Computed values

At the transition-state theory on optB88-vdW//r2SCAN+rVV10 level, aniline adsorbed on Si(100)-(2×1), with one NH2 and one H on each dimer, and every NH2 on the same side of the row (1.18 nm² cell, gas at 10 Pa) (remark: not checked against measurements) shows a log10 θeq of the intact molecule at 250 °C, neglecting reactions of -6.2.
According to rev-vdW-DF2, CHCHCHCC* decomposition to CCHCHCC* + H* over Mo/N-terminated β-Mo2N(001) has a carbon-hydrogen distance in the activated complex (bond being broken) of 1.47 angstrom, a magnitude of the imaginary frequency at the transition state in the rigid-slab approximation of 692 cm⁻¹, a Q_ads^TS (Bader, net) of -1.84 e and a ΔE_ZPE‡ for the forward reaction of -0.15 eV.
At the r2SCAN+rVV10 level, zinc blende GaN with Zn on 4.17% of the cation sites and Hf on 4.17% of the cation sites (stress-free, one quasi-random Ga44Zn2Hf2N48 cell) shows a Ga effective coordination number of 4.0, a d_mean(Ga), bond length of 1.946 angstrom, a Hf effective coordination number of 4.0, a d_mean(Hf), bond length of 2.034 angstrom, a Zn effective coordination number of 4.0 and a d_mean(Zn), bond length of 2.017 angstrom.
At the r2SCAN+rVV10 level, a C atom (bonded to O and Mo; one of 4 alike) of intact adsorbed Mo(CO)6 on clean NiSi(010) (Pnma setting, b the shortest axis) (coverage 0.89 × 10¹⁴ cm⁻²) (remark: the thin slab distorts; the surface is metastable, as it has a lower form; at best metastable, as a reacted form is lower; a bond of the surface opens) shows a C–O bond length of 1.14 angstrom, a C–Mo bond length of 2.05 angstrom and a height relative to the topmost heavy atom of the surface before adsorption of 2.9 angstrom.
According to r2SCAN + T-matrix and Boltzmann transport, Si on Sb's site in AlSb (F-43m) (charge -1, no free-carrier scattering) (remark: this method missed its lab check on dopants that give free carriers; the defect's scattering is probably a little low) has a phonon thermal conductivity at 300 K and a defect density of 1 × 10¹⁷ cm⁻³ of 62.6 W/m·K, a phonon thermal conductivity at 300 K and a defect density of 1 × 10¹⁸ cm⁻³ of 61.2 W/m·K, a lattice thermal conductivity at 300 K for a defect concentration of 1 × 10¹⁹ cm⁻³ of 52.8 W/m·K, a κ_latt(300 K) at a defect concentration of 1×10²⁰ cm⁻³ of 32.2 W/m·K and a lattice thermal conductivity κL (300 K, 1e21 defects/cm³) of 12.7 W/m·K.
At the optB88-vdW//rev-vdW-DF2 level, Cl* + Si3H8* → HCl* + SiH3SiH2SiH2* on Si-terminated CoSi2(111) (remark: the same calculation in rev-vdW-DF2 missed its lab check; an adsorbed state has a lower form, perhaps behind a barrier; a lower path, on which other bonds change too, may exist; a lower minimum lies just before the saddle; DFT didn't follow the whole path) shows an ETS − EIS, with the reactants adsorbed separately as the initial state of 1.13 eV.
According to RPBE//r2SCAN+rVV10, the reaction PhPO3H2 → C6H6O3P* + H* (by C-H scission; PhPO3H2 = phenylphosphonic acid) on bare W(110) slab (simulation cell cross-section 1.13 nm²) (remark: r2SCAN+rVV10 missed its lab check on barriers) has an activation barrier relative to the adsorbed state of 0.94 eV and a transition-state energy relative to the separated reactants of -0.68 eV.
According to r2SCAN+rVV10, the reaction Zr* + 4 F* + 2 Si(CH3)3(OCH3)(g) → Zr vacancy + ZrF2(OCH3)2(g) + 2 SiF(CH3)3(g) at a top Zr atom (originally bonded to 6 F) on beta-ZrF4 (100) (1.54 nm^2 surface supercell) (remark: this method missed its lab check on which materials etch) has a total reaction energy per atom removed of 3.19 eV.
At the BEEF-vdW on rescaled rev-vdW-DF2 geometries level, Ti in place of one Si atom 3.0 Å below the Co/Si-terminated CoSi(100) surface (remark: the same calculation in rev-vdW-DF2 missed its lab check on pure metals) shows a segregation energy ΔE_seg referenced to a like site 4.4 Å beneath the surface (negative values favour this site) of -0.03 eV.
At the rev-vdW-DF2 level, Cu_Hf defect in a free-standing 1T-HfS2 monolayer (remark: not checked against measurements) shows a formation energy when neutral (from fcc Cu and hcp Hf) of 6.51 eV.
At the HSE06 on r2SCAN geometries level, a Zn atom (bonded to 5 O; to 4 O without the defect; 3.66 Å from the defect) at an O vacancy (charge 0; the missing O was bonded to 2 In and 2 Zn; nearest metals Zn at 1.5 Å, In at 1.9 Å, In at 2.4 Å, Zn at 2.6 Å and Zn at 3.0 Å) in amorphous In-Zn oxide (In:Zn = 1:3) (remark: such values missed their lab check; a learned potential made the glass; it may ionize in a larger cell; includes a lasting rearrangement of the glass) shows a C_Q (e²qQ/h) of ⁶⁷Zn of -18.4 MHz.
At the ωB97M-V//ωB97X-D3(BJ) level, the post-reactive complex for SiBr4 + AlH(CH3)2 → SiHBr3 + Al(CH3)2Br (ligand exchange, gas phase) (singlet state) (remark: not checked against measurements) shows an enthalpy at 298 K with respect to the infinitely separated reactants of -119.4 kJ mol⁻¹.
According to r2SCAN, interstitial Zn at the As core of the 90° Shockley partial in GaAs (F-43m) (Burgers vector 1/6⟨112⟩, line along ⟨110⟩, glide plane (111), core structure: glide set, with the double-period reconstruction, one defect per 16.0 Å of line) has a nearest-neighbor distance of Zn in bulk, q = +2 of 2.51 angstrom and a Löwdin charge of Zn in the bulk, charge state +2 of 1.40 e.
At the r2SCAN+rVV10 with HSE06 band edges level, interstitial iron in 2H-MoS2 (P6_3/mmc, No. 194) (remark: a lower state may be missing; a charge may not be stable) shows a most positive thermodynamically stable charge state of 2 e and a minimum stable charge q_min of -2 e.
At the PBE0-D3(BJ) level, the gas-phase reaction ScF3 → ScF2 + F shows a reactant Sc-F distance to the leaving group of 1.838 angstrom, a sum of Wiberg-Mayer bond orders to the leaving ligand of 0.78, a reciprocal of the compliance constant of the bond that breaks of 362 N/m, a q_Bader(LG), reactant (LG = leaving group) of -0.73 e and a De to unrelaxed fragments of 648 kJ mol⁻¹.
At the r2SCAN+rVV10 level, a vacancy of S beside a vacancy of S in the same plane in free-standing monolayer 1T-PtS2 (remark: such values missed their lab check) shows a transition level ε(2-/-) measured from the VBM of 2.66 eV, a transition level ε(2-/-) measured down from the CBM of -0.60 eV and an ε(-1/-2) − E_vac of -4.02 eV.